{"compound": "Zr2P", "space_group": "Cmmm, no. 65", "method": "r²SCAN", "volume [Å³/atom]": 19}
{"compound": "ZrSnGe", "space_group": "Cmcm, no. 63", "method": "r²SCAN", "mean Bader charge (Zr) [e]": 1.39, "mean Bader charge (Sn) [e]": -0.44, "mean Bader charge (Ge) [e]": -0.95}
{"compound": "CsReH2Br8", "space_group": "C2/m, no. 12", "method": "r2SCAN+rVV10", "nearest neighbours (H–Br) [Å]": 1.47, "nearest neighbours (Re–Br) [Å]": 2.48, "nearest neighbours (Cs–Br) [Å]": 3.56}
{"compound": "Sr2LaZn3", "space_group": "Cmmm, no. 65", "method": "r²SCAN", "electrons per atom (filled shells, La 5d)": 3.1, "band centre from the Fermi level (filled shells, La 5d) [eV]": -1.56, "electrons per atom (filled shells, La 4f)": 0.2, "band centre from the Fermi level (filled shells, La 4f) [eV]": -0.79, "electrons per atom (filled shells, Zn 3d)": 10, "band centre from the Fermi level (filled shells, Zn 3d) [eV]": -7.21}
{"compound": "RbKSnBr4", "space_group": "I4mm, no. 107", "method": "r2SCAN+rVV10", "electron density of states mass [m_e]": 0.86, "effective density of conduction states at 300 K [per cm³]": 2e+19, "distance to the next conduction band [eV]": 0.00, "hole mass [m_e]": 0.16, "hole density of states mass [m_e]": 0.62, "effective density of valence states at 300 K [per cm³]": 1.2e+19}
{"compound": "Sr2Pt5Ga4", "space_group": "Fmmm, no. 69", "method": "r²SCAN", "interband ε2 (3 eV)": 6.6, "interband ε2 (5 eV)": 6.2}
{"compound": "Sm(IO3)3·2H2O", "space_group": "P-1, no. 2", "method": "r2SCAN+rVV10", "electrons per atom (filled shells, O 2p)": 4.9, "band centre from the valence band top (filled shells, O 2p) [eV]": -2.32}
{"compound": "ZrMn2CP", "space_group": "Cmcm, no. 63", "method": "r²SCAN", "band centre from the Fermi level (filled shells, P 3p) [eV]": -5.04}
{"compound": "Ti3MoIr", "space_group": "Cmcm, no. 63", "method": "r²SCAN", "formation energy [eV/atom]": -0.6}
{"compound": "Ba3CaNp2O9", "space_group": "C2/m", "method": "r2SCAN shifted to the HSE06 gap", "refractive index at long wavelengths": 1.99, "electronic permittivity": 3.95, "refractive index at 589 nm": 2.03, "birefringence at long wavelengths": 0.017, "birefringence at 589 nm": 0.020, "Abbe number": 30}
{"compound": "CsPu2F8", "space_group": "C2/m, no. 12", "method": "r2SCAN+U", "electrons per atom (filled shells, Cs 5p)": 5.9, "band centre from the Fermi level (filled shells, Cs 5p) [eV]": -7.28, "electrons per atom (filled shells, Pu 6d)": 1.0, "band centre from the Fermi level (filled shells, Pu 6d) [eV]": -6.01, "electrons per atom (filled shells, Pu 5f)": 4.8, "band centre from the Fermi level (filled shells, Pu 5f) [eV]": -2.25}
{"compound": "Li3MnAl2O6", "space_group": "P-1, no. 2", "method": "r2SCAN+U", "site moments (Mn) [μB]": 3.25}
{"compound": "NiPdCu6", "space_group": "P4/mmm, no. 123", "method": "r²SCAN", "mean Bader basin volume (Ni) [Å³]": 11.5, "mean Bader basin volume (Pd) [Å³]": 15.4, "mean Bader basin volume (Cu) [Å³]": 11.2}
{"compound": "Mg6AuZn2", "space_group": "P-3m1", "method": "r²SCAN", "mean Bader basin volume (Mg) [Å³]": 8.8, "mean Bader basin volume (Au) [Å³]": 37.9, "mean Bader basin volume (Zn) [Å³]": 39.8}
{"compound": "AgNpBr5", "space_group": "C2/c", "method": "r2SCAN+rVV10", "hole mass (at 2° from the normal to the ab plane) [m_e]": 4.0, "hole mass (along b) [m_e]": 5.9, "hole mass (at 2° from a) [m_e]": 7.0}
{"compound": "Cu4Au3Zn4", "space_group": "Immm, no. 71", "method": "r²SCAN", "formation energy [eV/atom]": -0.1}